DFT results

formula & case & method & remark & ΔE$_B$(C 1s) relative to the mean E$_B$ inside the 4H-SiC without the defect [eV] \\
\hline
nitrided SiO2 on 4H-SiC(11-20) & C atom (bonded to 1 H at 1.11 Å and 3 Si at 1.92 to 1.93 Å; bonded to the added H; 2.3 Å into the 4H-SiC from the interface) at interstitial H (charge +1; 3.3 Å into the 4H-SiC from the interface) in a stack & r2SCAN ΔSCF on HSE06 geometries & atoms' shifts narrowly missed their lab check; one small model of the interface & 1.69 \\